According to r²SCAN, the (2-1-12) surface plane of trigonal Na2Sc6S9 (space group P-31m, No. 162) has a work function Φ of 3.50 eV.

At the r²SCAN level, the (10-10) surface plane of hexagonal ScZr2TaSnC3 (space group P6_3mc, No. 186) shows a work function Φ of 3.47 eV.

At the r²SCAN level, the (20-21) surface plane of hexagonal CaNi2Rh3 (space group P6/mmm, No. 191) (no spin) shows a work function Φ of 4.09 eV.

According to r²SCAN, the (110) surface plane of orthorhombic ZrGeSi (space group Fdd2, No. 43) has a work function Φ of 4.01 eV.

At the r²SCAN level, the (01-13) surface plane of trigonal NaV3N4 (space group P-3m1, No. 164) shows a work function Φ of 3.60 eV.

According to r²SCAN, the (112) surface plane of orthorhombic Ca2ScO3 (space group Immm, No. 71) has a work function Φ of 3.09 eV.

According to r²SCAN, the (100) surface plane of cubic V3Ni (space group Pm-3n, No. 223) has a work function Φ of 4.12 eV.

According to r²SCAN+rVV10, the (101) surface plane of orthorhombic MgRhSb (space group Pnma, No. 62) has a work function Φ of 3.89 eV.

According to r²SCAN, the (100) surface plane of orthorhombic Cr7Nb5O24 (space group Cmm2, No. 35) has a work function Φ of 6.14 eV.

At the r²SCAN level, the (001) surface plane of FeB-type YPt shows a work function Φ of 3.18 eV.

At the r²SCAN level, the (102) surface of Hf3C2 (space group Fddd) shows a work function Φ of 3.27 eV.

At the r²SCAN level, the (210) surface plane of orthorhombic NiB (space group Pnma, No. 62) (no spin) shows a work function Φ of 5.21 eV.

According to r²SCAN, the (0001) surface plane of trigonal Zr3PbB5 (space group P-3m1, No. 164) has a work function Φ of 4.57 eV.

At the r²SCAN level, the (210) surface of CuV4S8 (space group F-43m) shows a work function Φ of 5.59 eV.

At the GGA-PBEsol level, the (102) surface of MgPt2Sn3 (space group I-42d) shows a work function Φ of 4.39 eV.

According to r²SCAN, the (10-14) surface of Ti9C4O2 (space group P-3c1) has a work function Φ of 3.15 eV.

At the GGA-PBEsol level, the (001) surface of Ti2Ir3Ga (space group C2/m) shows a work function Φ of 4.86 eV.

According to r²SCAN, the (102) surface plane of fct FePt has a work function Φ of 4.22 eV.

According to r²SCAN, the (210) surface plane of tetragonal Sc2InGa2 (space group P4/mbm, No. 127) has a work function Φ of 4.34 eV.

At the r²SCAN level, the (051) surface plane of orthorhombic YHf2Au7 (space group Pmmn, No. 59) shows a work function Φ of 4.45 eV.

At the r²SCAN level, the (101) surface plane of orthorhombic Y2SnSb (space group Cmcm, No. 63) shows a work function Φ of 3.84 eV.

At the r²SCAN level, the (10-10) surface plane of rhombohedral MgB (space group R-3m, No. 166) shows a work function Φ of 3.68 eV.

At the r²SCAN+rVV10 level, the (100) surface plane of triclinic Rh2Ge3Te3 (space group P-1, No. 2) shows a work function Φ of 4.74 eV.

According to r²SCAN, the (170) surface of BaPtSn2 (space group Cmcm) has a work function Φ of 2.79 eV.

At the r²SCAN level, the (10-10) surface plane of hexagonal LiThCu4 (space group P6_3mc, No. 186) shows a work function Φ of 3.10 eV.

According to r²SCAN, the (11-20) surface plane of trigonal TiFeOs2Al2 (space group P-3m1, No. 164) has a work function Φ of 4.72 eV.

At the GGA-PBEsol level, the (100) surface plane of monoclinic Nb6O (space group C2/m, No. 12) shows a work function Φ of 4.47 eV.

At the r²SCAN level, the (011) surface plane of orthorhombic NiGe (space group Pnma, No. 62) (no spin) shows a work function Φ of 4.74 eV.

At the r²SCAN level, the (20-1) surface of Fe3Ga2 (space group C2/m) shows a work function Φ of 4.35 eV.

At the r²SCAN level, the (111) surface of TiTaMo4 (space group P4/mmm) shows a work function Φ of 4.14 eV.

According to r²SCAN, the (131) surface of YNiSi3 (space group Cmmm) (no spin) has a work function Φ of 4.00 eV.

According to r²SCAN+rVV10, the (0001) surface plane of hexagonal NaMg4Al (space group P-6m2, No. 187) has a work function Φ of 2.81 eV.